First-principles data

compound  space group  functional  result
Fe3RhIr3  P63/m, hexagonal  DFT-r2SCAN  quadrupole coupling size (Ir) 37.8 MHz; highest NQR line (Ir) 19.7 MHz
ZrCuAuAl  P-6m2, hexagonal  DFT-r2SCAN  quadrupole coupling size (Au) 20.7 MHz; highest NQR line (Au) 10.4 MHz
RbUOsO6  Imma  DFT-r2SCAN  quadrupole coupling size (Os) 394 MHz; highest NQR line (Os) 197 MHz
K3NaHg2F9  P-3m1, trigonal  DFT-r2SCAN  quadrupole coupling size (Hg) 9.10 MHz; highest NQR line (Hg) 4.55 MHz
Y2AgAu  P4/mmm, tetragonal  DFT-r2SCAN  quadrupole coupling size (Au) 72.5 MHz; highest NQR line (Au) 36.2 MHz
Sr3Ca2Ir  C2/c, monoclinic  r²SCAN+rVV10  quadrupole coupling size (Ir) 80.0 MHz; highest NQR line (Ir) 40.0 MHz
La2Au2Zn15  R-3m, rhombohedral  DFT-r2SCAN  quadrupole coupling size (Au) 31.4 MHz; highest NQR line (Au) 15.7 MHz
Cs2IrBrCl5  I4mm  r²SCAN+rVV10  quadrupole coupling size (Ir) 681 MHz; highest NQR line (Ir) 350 MHz; field gradient's asymmetry (Br) 0.29
CaAs  P63/mmc, hexagonal  r²SCAN+rVV10  quadrupole coupling size (As) 250 MHz; highest NQR line (As) 125 MHz
TaAuAl  I4mm, tetragonal  DFT-r2SCAN  quadrupole coupling size (Au) 88.9 MHz; highest NQR line (Au) 44.4 MHz
Y3RhIr2In3  P-62m, hexagonal  DFT-r2SCAN  quadrupole coupling size (Ir) 558 MHz; highest NQR line (Ir) 279 MHz
Sr3CuIrO6  C2/c, monoclinic  DFT-r2SCAN  quadrupole coupling size (Ir) 570 MHz; highest NQR line (Ir) 299 MHz
Ni2IrCu  Cmmm, orthorhombic  DFT-r2SCAN  quadrupole coupling size (Ir) 47.8 MHz; highest NQR line (Ir) 25.0 MHz
NaHgAuS2  Pccm, orthorhombic  r²SCAN+rVV10  quadrupole coupling size (Hg) 120 MHz; highest NQR line (Hg) 62.4 MHz; field gradient Vzz (Au) -61.3 ×10²¹ V/m²; field gradient's asymmetry (Au) 0.06; quadrupole coupling size (Au) 811 MHz; highest NQR line (Au) 406 MHz
NaHgBr3  P-1, triclinic  r²SCAN+rVV10  quadrupole coupling size (Hg) 295 MHz; highest NQR line (Hg) 153 MHz
Na2Au2UTe4  C2/m, monoclinic  r²SCAN+rVV10  quadrupole coupling size (Au) 94.3 MHz; highest NQR line (Au) 47.9 MHz
Ca2IrPd3Sb4  P-4m2  DFT-r2SCAN  quadrupole coupling size (Ir) 165 MHz; highest NQR line (Ir) 82.6 MHz
TlYHgF6  P312, trigonal  DFT-r2SCAN  quadrupole coupling size (Hg) 93.2 MHz; highest NQR line (Hg) 46.6 MHz
MoNi2Ir  I-4m2, tetragonal  DFT-r2SCAN  quadrupole coupling size (Ir) 91.4 MHz; highest NQR line (Ir) 45.7 MHz
RbAu2F7  C2/c, monoclinic  DFT-r2SCAN  quadrupole coupling size (Au) 321 MHz; highest NQR line (Au) 173 MHz
SrAu2InAl  I-4m2, tetragonal  DFT-r2SCAN  quadrupole coupling size (Au) 91.4 MHz; highest NQR line (Au) 45.7 MHz
V2IrN  R-3m, rhombohedral  DFT-r2SCAN  quadrupole coupling size (Ir) 272 MHz; highest NQR line (Ir) 136 MHz
MgHfPt6  P4/mmm, tetragonal  DFT-r2SCAN  quadrupole coupling size (Hf) 174 MHz; highest NQR line (Hf) 37.3 MHz
NaHgNpBr6  P312  r²SCAN+U  quadrupole coupling size (Hg) 9.54 MHz; highest NQR line (Hg) 5.11 MHz